HISS run on V_Si near the interface of SiO2 on the 4H polytype of SiC, (11-20) face, 6.8 Å into the 4H-SiC from interface 1, at a site bonded to 4 C (remark: one site in one model; the defect moves or rebonds away from this site; the same calculation in HSE06 missed its lab check) finished: (+2/+1) charge transition level above the VBM of 4H-SiC = 1.38 eV, (+1/0) charge transition level above the VBM of 4H-SiC = 2.41 eV, (0/-1) charge transition level above the VBM of 4H-SiC = 2.15 eV